Computed values

We ran HSE06+D3(BJ) on MgVI4 (magnesium vanadium iodide) (C2/m) (spins 120° spiral) and found that its theoretical band gap Eg is 3.80 eV.